When Cd5MgSe6 [P-62m] is calculated with HSE, the enthalpy of formation is -0.76 eV per atom.
When Bi6CaSr [Amm2] is calculated with MACE-MPA-0 (machine-learned potential), the enthalpy of formation is -0.43 eV per atom.
When PdSrF5 [Immm] is calculated with GGA-PBEsol, the enthalpy of formation is -2.42 eV per atom.
When Ga2Pt2La [P4/nmm] is calculated with HSE, the enthalpy of formation is -1.13 eV per atom.
When MoSi2 [P4/mmm] is calculated with RPA@PBEsol (remark: doubtful: it includes the strain energy of another functional's geometry), the enthalpy of formation is -0.03 eV per atom. When MoSi2 (I4/mmm) is measured, the formation enthalpy is -130 kJ/mol.
When L21 SnCo2V is calculated with GGA-PBEsol, the enthalpy of formation is -0.11 eV per atom.
When FeRhCo2 [P4/mmm] is calculated with r²SCAN, the enthalpy of formation is -0.06 eV per atom.
When Bi2Sr3 [R-3c] is calculated with GGA-PBEsol, the enthalpy of formation is -0.83 eV per atom.